r2SCAN + spin-orbit coupling gives valence-band holes in Br3 Cs1 Cu2 (Cmcm, #63) a Seebeck coefficient at 900 K (doping 1e+18 per cm³) of 745 μV/K, a Seebeck coefficient at 900 K (doping 1e+19 per cm³) of 547 μV/K, a Seebeck coefficient at 900 K (doping 1e+20 per cm³) of 349 μV/K and a Seebeck coefficient at 900 K (doping 1e+21 per cm³) of 156 μV/K. r2SCAN + spin-orbit coupling gives holes in KSrAsO4·8H2O (I41md) (remark: The holes are so heavy that they may hop rather than move in bands, which the calculation assumes) a Seebeck coefficient at 300 K (doping 1e+18 per cm³) of 754 μV/K, a Seebeck coefficient at 300 K (doping 1e+19 per cm³) of 556 μV/K, a Seebeck coefficient at 300 K (doping 1e+20 per cm³) of 358 μV/K and a Seebeck coefficient at 300 K (doping 1e+21 per cm³) of 163 μV/K. DFT-r2SCAN predicts that KBePO4 (Pna21) (remark: signs depend on the cell's orientation) has a second-harmonic coefficient (d32) of 0.55 pm/V, a second-harmonic coefficient (d33) of -0.45 pm/V and a second-harmonic coefficient (d31) of 0.00 pm/V. r2SCAN + spin-orbit coupling predicts that Hf1 Pt4 Sb4 Ti2 (I-42m, #121) (remark: The undoped crystal's own electrons and holes change the coefficient by 10 μV/K or more up to 10¹⁹ per cm³ at 900 K, and the second set's often at heavier doping and lower temperature too. Those values hang on the gap, and on giving electrons and holes the same relaxation time. HSE06 gives these bands a gap of 1.36 eV) has a undoped conductivity over relaxation time (600 K) of 0.0011 ×10¹⁸ per Ω m s and a undoped conductivity over relaxation time (900 K) of 0.040 ×10¹⁸ per Ω m s. DFT-r2SCAN gives Ag1 Bi2 O6 Rh1 (R3, #146) (300 K) a frequency below which heat is carried in 100 nm grains (50%) of 52 cm-1 and a frequency below which heat is carried in 100 nm grains (90%) of 229 cm-1. DFT-r2SCAN gives Gd7LuO12 (I212121) (at 300 K) a median free path (heat carriers) of 140 nm, a median speed (heat carriers) of 2.6 km/s and a median lifetime (heat carriers) of 45 ps. HSE06 + spin-orbit coupling predicts that valence-band holes in B1 N1 (P-6m2, #187) has a Seebeck coefficient at 300 K (doping 1e+18 per cm³) of 719 μV/K, a Seebeck coefficient at 300 K (doping 1e+19 per cm³) of 521 μV/K, a Seebeck coefficient at 300 K (doping 1e+20 per cm³) of 322 μV/K and a Seebeck coefficient at 300 K (doping 1e+21 per cm³) of 121 μV/K. r2SCAN + spin-orbit coupling predicts that pyrite-type PtBi2 (remark: The undoped crystal's own electrons and holes change the coefficient by 10 μV/K or more up to 10²¹ per cm³ at 300 K, up to 10²¹ at 600 K and up to 10²¹ at 900 K, and the second set's often at heavier doping and lower temperature too. Those values hang on the overlap, and on giving electrons and holes the same relaxation time. HSE06 gives these bands no gap) has a undoped carriers of each sign (300 K) of 3.6e+20 per cm³, a undoped carriers of each sign (600 K) of 4.5e+20 per cm³ and a undoped carriers of each sign (900 K) of 5.9e+20 per cm³. r2SCAN + spin-orbit coupling predicts that Ba1 Ga2 Te4 (Cccm, #66) (remark: The undoped crystal's own electrons and holes change the coefficient by 10 μV/K or more up to 10¹⁸ per cm³ at 600 K and up to 10¹⁹ at 900 K, and the second set's often at heavier doping and lower temperature too. Those values, of which some even have their sign reversed, hang on the gap, and on giving electrons and holes the same relaxation time. r2SCAN usually makes a gap too narrow. HSE06 gives these bands a gap of 0.95 eV) has a undoped Seebeck coefficient (300 K) of -556 μV/K, a undoped Seebeck coefficient (600 K) of -280 μV/K and a undoped Seebeck coefficient (900 K) of -196 μV/K. r2SCAN + spin-orbit coupling predicts that electrons as charge carriers in Cd1 O1 (P6_3mc, #186) (remark: The undoped crystal's own electrons and holes change the coefficient by 10 μV/K or more up to 10¹⁸ per cm³ at 300 K, up to 10¹⁹ at 600 K and up to 10¹⁹ at 900 K, and the second set's often at heavier doping and lower temperature too. Those values hang on the gap, and on giving electrons and holes the same relaxation time. r2SCAN usually makes a gap too narrow. HSE06 gives these bands a gap of 1.03 eV) has a highest power factor over relaxation time (with a coefficient of at least 100 microvolt per K, 300 K) of 0.70 ×10¹⁰ W/(m K² s), a highest power factor over relaxation time (with a coefficient of at least 100 microvolt per K, 600 K) of 2.3 ×10¹⁰ W/(m K² s) and a highest power factor over relaxation time (with a coefficient of at least 100 microvolt per K, 900 K) of 4.7 ×10¹⁰ W/(m K² s). r2SCAN+rVV10 predicts that KNdTe2 (R-3m) (at 300 K) has a frequency below which heat is carried (50%) of 50 cm-1 and a frequency below which heat is carried (90%) of 104 cm-1. r2SCAN+rVV10 predicts that Rb5NpO5 (C2/m) has an energy of formation of -2.12 eV/atom.